Computed values

compound & symmetry & system & method & remark & enthalpy of formation [eV per atom] & measured \\
\hline
SiS2 & C2 & - & PBEsol & - & -0.52 & SiS2 (Ibam): formation enthalpy = -250.6 kJ/mol (298 K) \\
PaOBr3 & C2/m & - & rVV10 & - & -2.38 & - \\
Cs2Te & P6_3/mmc, #194 & - & PET-OMAD-S+D3(BJ) (machine-learned potential) & - & -1.09 & Cs2Te (Pnma): formation enthalpy = -361.42 kJ/mol, or -1.2486 eV/atom (solution calorimetry) \\
Zr3NiSi4 & Pm, #6 & - & SevenNet-0 (machine-learned potential) & - & -0.71 & - \\
Zr6CoGa2 & P-62m, #189 & - & r2SCAN+rVV10 & doubtful: it includes the strain energy of another functional's geometry & -0.43 & - \\
Sc3PbC & Pm-3m, #221 & - & RPBE & - & -0.70 & - \\
HfFeCo3Ni3 & P4mm, #99 & - & LDA & doubtful: it includes the strain energy of another functional's geometry & -0.14 & - \\
Mn3Co6Ga2Sn & P-3m1, #164 & - & PBEsol & - & -0.20 & - \\
Zr5C2N3 & R-3m, #166 & - & PBEsol & - & -1.57 & - \\
Ni4AgCuIn2 & Pm, #6 & - & PET-OMat-S (machine-learned potential) & - & 0.00 & - \\
CsRb2Fe2F7 & I4/mmm & - & PBE+U & - & -2.81 & - \\
Pt2ZrGeN4 & Cm, #8 & - & PBE & doubtful: it includes the strain energy of another functional's geometry & 0.42 & - \\
YIn3N4 & Cmmm & - & LDA & doubtful: it includes the strain energy of another functional's geometry & -0.55 & - \\
CrMoN2 & Pmm2 & - & PBEsol & - & -0.61 & - \\
VSnS2Se2 & P3m1, #156 & - & LDA & doubtful: it includes the strain energy of another functional's geometry & -0.55 & - \\
GeSi4C & P3m1, #156 & - & PBEsol & - & 0.30 & - \\
GaAlN2 & P3m1, #156 & P3m1 order with 17% unlike pairs & PBE & doubtful: it includes the strain energy of another functional's geometry & -0.95 & - \\
KYHf2O6 & Amm2, #38 & - & SCAN & doubtful: it includes the strain energy of another functional's geometry & -3.58 & - \\
orthorhombic CoTe2 & Pnnm & - & rev-vdW-DF2 & - & -0.20 & formation enthalpy = -19.5 kcal/mol (measured at 603-723 K, corrected to 298 K with estimated heat capacity change, emf cell) \\
LuYAl2O6 & P4/mmm, #123 & - & r2SCAN+rVV10 & doubtful: it includes the strain energy of another functional's geometry & -3.61 & - \\
SnSiO4 & P-6m2, #187 & - & r2SCAN+D3(BJ) & - & -2.14 & - \\
BaAu2Se2 & I4/mmm, #139 & - & r2SCAN & - & -0.76 & - \\
YGa3O6 & R3, #146 & - & r2SCAN+D3(BJ) & - & -2.51 & - \\
MgZn & P-6m2, #187 & - & PBEsol & doubtful: it includes the strain energy of another functional's geometry & 0.02 & MgZn (phase not stated): formation enthalpy = -4 kcal/mol (298 K) \\
Au4MgGe & P-6m2, #187 & - & PBE & - & -0.20 & - \\
AlB2N2P & P-6m2, #187 & - & PET-OMat-S+D3(BJ) (machine-learned potential) & - & -0.18 & - \\
PtPdGeSi & Pmc2_1, #26 & - & PBEsol & doubtful: it includes the strain energy of another functional's geometry & -0.56 & - \\
Sn2Pt2S7Se & P3m1 & - & PET-OMAD-S+D3(BJ) (machine-learned potential) & doubtful: it relaxed to a cell whose proportions differ from the given one's by over 8% & -0.53 & - \\
CaAl2HfO6 & R32, #155 & - & MACE-MPA-0 (machine-learned potential) & - & -3.21 & - \\
Sc2Mn2N3Cl3 & P-6m2, #187 & - & RPBE & doubtful: it includes the strain energy of another functional's geometry & -0.90 & - \\
LiGd2RuO6 & P21/c & - & PBE+U & - & -2.85 & - \\
Au4SrP2 & R-3m, #166 & - & PBE & - & -0.28 & - \\